{"formula": "Mg1 Ni5 Sc6", "sg": "No. 65", "xc": "DFT (r2SCAN)", "average partial charge on scandium by Bader partitioning [e]": 1.42, "average partial charge on magnesium by Bader partitioning [e]": 1.20, "average partial charge on nickel by Bader partitioning [e]": -1.94}
{"formula": "ordered In0.75Al0.25Sb", "sg": "No. 215", "xc": "r2SCAN+rVV10", "first-order pressure coefficient of the electronic gap [meV/GPa]": 138, "theoretical derivative of the band gap with respect to ln V [eV]": -6.73, "theoretical change in the smallest direct energy gap per unit volumetric strain [eV]": -6.73, "bulk modulus (K) [GPa]": 48.7}
{"formula": "K1 O1 Sb1 Se1", "sg": "No. 9", "xc": "r2SCAN+rVV10", "theoretical band gap E_g [eV]": 1.9}
{"formula": "C28H30N4O2S2", "sg": "No. 2", "xc": "hybrid DFT (HSE06)", "theoretical E_g^dir [eV]": 1.68, "theoretical band gap with SOC [eV]": 1.46}
{"formula": "Br6 Rb4 Tl1", "sg": "No. 128", "xc": "r2SCAN+rVV10", "occupied Br 4p band center relative to the Fermi level [eV]": -2.20}
{"formula": "Fe1 Ga1 Mn1 Pt1", "sg": "No. 44", "xc": "DFT (r2SCAN)", "Fermi-level DOS including spin-orbit effects [per eV per atom]": 0.36}
{"formula": "Al3 Hf1 Ni1", "sg": "No. 62", "xc": "DFT (r2SCAN)", "R at λ = 450 nm [%]": 52, "R at λ = 550 nm [%]": 50, "R at λ = 633 nm [%]": 53, "R at λ = 650 nm [%]": 53}
{"formula": "Pd5 Sc1 Te1", "sg": "No. 123", "xc": "DFT (r2SCAN)", "remark": "metallic, and in good metals electrons carry most of the heat", "B/G ratio": 3.19, "longitudinal elastic wave velocity (v_l) [km s⁻¹]": 4.49, "sound velocity v_T (shear mode) [km s⁻¹]": 2.11, "mean acoustic wave velocity [km s⁻¹]": 2.37, "θ_D [K]": 273, "minimum lattice thermal conductivity κ_min [W/m-K]": 0.72}